DFT results

Calculations on KInS (space group P2₁/m, no. 11) (+2% biaxial strain in the (001) plane) with DFT (r2SCAN) yield a minimum optical phonon frequency ω_min at the Γ point (imaginary modes negative) of 49.26 1/cm, a mean clamped-ion dielectric constant of 5.669 and a static refractive index n(0) averaged over directions of 2.381.

Calculations on InSn (space group P4/mmm, no. 123) (+2% uniaxial strain along [100], other dimensions held) with DFT (PBEsol) yield a minimum optical phonon frequency ω_min at the Γ point (imaginary modes negative) of 24.18 1/cm.

With PET-MAD-S 1.6 (machine-learned potential), we obtain for Hg3ZnSe4 (space group I-42m) a minimum optical phonon frequency ω_min at the Γ point (imaginary modes negative) of 22.98 1/cm.

With hybrid DFT (HSE06), we obtain for Sr2LaTaO6 (space group R-3) (on the lattice of Ca2LaTaO6) a minimum optical phonon frequency ω_min at the Γ point (imaginary modes negative) of 11.38 1/cm.